TiNiZnAl (space group F-43m)
functional: DFT-r2SCAN
calculated band gap: 0.00 eV

CsUCl4 (space group C2/c)
functional: r2SCAN+U
site moments (U): 2.63 μB

Ba3Sc2F12 (space group P4/mbm)
functional: DFT-r2SCAN
shear modulus: 29.5 GPa
Young's modulus: 77.3 GPa
Poisson ratio: 0.31
density: 4.83 g/cm³
hydrostatic bulk modulus: 67.3 GPa
universal anisotropy index: 0.18

NiAs-type AlP (space group P63/mmc)
functional: DFT-r2SCAN
permittivity at 633 nm (ε1): 22
permittivity at 633 nm (ε2): 4.7

HfNi6Al (space group P4/mmm)
functional: DFT-r2SCAN
calculated band gap with spin-orbit coupling: 0.00 eV

Na10Be4Si4O17 (space group P-43m)
functional: DFT-r2SCAN
distance to the next valence band: 0.35 eV

La2GaBi4 (space group P-4m2)
functional: r2SCAN+rVV10
shear modulus: 23.5 GPa
Young's modulus: 61.6 GPa
Poisson ratio: 0.31
density: 9.08 g/cm³
hydrostatic bulk modulus: 52.2 GPa
universal anisotropy index: 1.9

CaPd4P3 (space group P4/mmm)
functional: DFT-r2SCAN
remark: metallic, and in good metals electrons carry most of the heat
bulk over shear modulus: 2.94
longitudinal sound speed: 5.25 km/s
transverse sound speed: 2.54 km/s
mean sound speed: 2.86 km/s
Debye temperature: 336 K
minimum lattice thermal conductivity: 0.90 W/(m K)

Ti3PdO (space group Cmcm)
functional: DFT-r2SCAN
mean Bader charge (Ti): 1.20 e
mean Bader charge (Pd): -2.08 e
mean Bader charge (O): -1.53 e

Ca8LaPd6 (space group R-3)
functional: DFT-r2SCAN
states at the Fermi level: 0.34 per eV per atom

Ta2NbMo (space group F-43m)
functional: DFT-r2SCAN
wavelength (dip in reflectance): 440 nm
reflectance (dip in reflectance): 53 %

Ce2C2Cl (space group C2/c)
functional: DFT-r2SCAN
mean Bader charge (Ce): 1.64 e
mean Bader charge (C): -1.21 e
mean Bader charge (Cl): -0.86 e

SrMgCu (space group P-62m)
functional: DFT-r2SCAN
resistivity times mean free path along worst axis: 18.9 ×10⁻¹⁶ Ω m²

Zr2S3 (space group P21/m)
functional: DFT-r2SCAN
mean Bader basin volume (Zr): 13.4 Å³
mean Bader basin volume (S): 26.5 Å³

Sr3Ga4Sn2 (space group C2/m)
functional: DFT-r2SCAN
mean Bader basin volume (Sr): 21.2 Å³
mean Bader basin volume (Ga): 27.4 Å³
mean Bader basin volume (Sn): 38.0 Å³

BaHo4Si5O17 (space group P21/m)
functional: r2SCAN shifted to the HSE06 gap
refractive index at 589 nm (along b): 1.71
refractive index at 589 nm (along c): 1.73
refractive index at 589 nm (perpendicular to the bc plane): 1.74